DFT results

crystal; system; method; remark; Hf 4f7/2 relative binding energy (substrate line set to zero) [eV]
HfO2(-111) (monoclinic, clean surface); "surface Hf atom (bonded to 6 O, and to N of the adsorbate; 0.8 Å below the adsorbate-free surface's top heavy atom) beside the adsorbed product of the step SiH2(NEt2)2 → SiH2(NEt2)* + NEt2*, areal coverage of 0.76 per square nanometer"; HSE06 ΔSCF on r²SCAN+rVV10 geometries; "its lab check passed, but had no case like this; the product may have lower forms; less sure for a transition metal in a compound"; -0.34